Calculated properties

| formula | symmetry | system | theory | remark | result |
|---|---|---|---|---|---|
| Ga₆In₂AsPSb₆ | Imm2 | - | PBEsol | - | formation energy -0.13 eV per atom |
| Ta₂TiMgO₈ | C2 | neutral oxygen vacancy (next to 1 Ta and 1 Ti), 24-atom supercell, elemental reference states | SCAN+rVV10 | doubtful: it includes the strain energy of another functional's geometry | formation energy 5.64 eV |
| AuY₂Si₂ | P4/mbm | - | HSE06 | - | calculated band gap 0.00 eV |
| CdO | P3m1 | aluminum dopant on a cadmium site (site 2 of 6), 1 of 24 replaced | vdW-DF | doubtful: it includes the strain energy of another functional's geometry | substitution energy -4.20 eV |
| Al₃Cu₃Ni | R3m | (112̄0) facet, t_film = 4.0 Å | r²SCAN | - | work function 4.53 eV |
| MnMg₂I₆ | P3̄1m | - | LAK | - | mean electron effective mass 1.26 electron masses |
| BaSrIn | - | (110) film, about 14 Å thick, with La for the outermost Ba | HSE06 | - | work function 3.00 eV |
| GaAgP₂S₆ | C2 | two-dimensional crystal, layer number N = 1 | HSE06+D3 | - | cleavage energy 0.22 J/m² |